Simulation summary

formula	system	theory	bond length F-C (at the defect) [Å]	bond length Be-F (at the defect) [Å]
4H-silicon carbide	complex formed by a F interstitial and Be replacing Si, 4H polytype, -1 charge state, C1 symmetry	HSE06 at r2SCAN's lattice	1.425	1.538